r²SCAN+rVV10 predicts that monoclinic thallium(I) trithiocarbonate (#15) has a hole effective mass m_h* at 17° from the (001) normal of 1.1 m₀, a m_h* along b of 1.2 m₀ and an effective hole mass along a direction 17° from the a axis of 2.2 m₀.
r²SCAN predicts that AgCuSe (Cmcm) has a m_h* (∥ a) of 0.17 m₀, a m_h* along b of 0.79 m₀ and a hole effective mass along [001] of 3.1 m₀.
r²SCAN+rVV10 predicts that rhombohedral LuH2Br (#166) has an effective mass of holes in the a–b plane of 0.17 m₀ and a hole effective mass along [001] of 17 m₀.
r²SCAN+rVV10 predicts that orthorhombic Zr2AtCl5 (#38) has a m_h* (∥ a) of 0.073 m₀ and a hole effective mass along [001] of 5.5 m₀.
r²SCAN+rVV10 gives orthorhombic BaSrMgAsP (#36) a m_h* (∥ a) of 0.48 m₀, a m_h* along b of 1.2 m₀ and a hole effective mass along [001] of 2.0 m₀.
r²SCAN+rVV10 predicts that rhombohedral Bi2SeS2 (#166) has an effective mass of holes in the a–b plane of 0.71 m₀ and a hole effective mass along [001] of 1.8 m₀.
r²SCAN+rVV10 gives rhombohedral C12H36Cl3CrO6S6 (#148) an effective mass of holes in the a–b plane of 47 m₀ and a hole effective mass along [001] of 22 m₀.
r²SCAN predicts that K2Th(BO3)2 (R-3m) has an effective mass of holes in the a–b plane of 1.9 m₀ and a hole effective mass along [001] of 17 m₀.
r²SCAN+U+rVV10 gives trigonal RbNaMnCl6 (#149) an effective mass of holes in the a–b plane of 32 m₀ and a hole effective mass along [001] of 21 m₀.
r²SCAN+U gives orthorhombic NdMn2O5 (#55) a hole effective mass along [001] of 4.8 m₀ and a m_h* (∥ a) of 4.8 m₀.
r²SCAN predicts that triclinic phosphorus oxynitride (#1) has an effective hole mass along a direction 4° from the a axis of 4.3 m₀, a hole effective mass m_h* at 4° from the (001) normal of 9.0 m₀ and a m_h* along b of 45 m₀.
r²SCAN+rVV10 gives C13H8ClNO3 (P-1) an effective hole mass along a direction 9° from the a axis of 4.9 m₀ and a m*_h (12° off [1−11]) of 18 m₀.
r²SCAN predicts that triclinic ZnAuF5 (#2) has an effective hole mass along a direction 4° from the a axis of 0.98 m₀, a m*_h (15° off [111]) of 4.5 m₀ and a m*_h (6° off [01−1]) of 11 m₀.
r²SCAN predicts that trigonal rubidium indium molybdate (#164) has an effective mass of holes in the a–b plane of 3.5 m₀ and a hole effective mass along [001] of 4.7 m₀.
r²SCAN+rVV10 predicts that triclinic C18H12FNO3 (#2) has a m*_h (18° off [110]) of 5.0 m₀ and a m*_h (16° off [1−10]) of 23 m₀.
r²SCAN+U gives tetragonal RaEuCuFeO5 (#99) an effective mass of holes in the a–b plane of 0.40 m₀.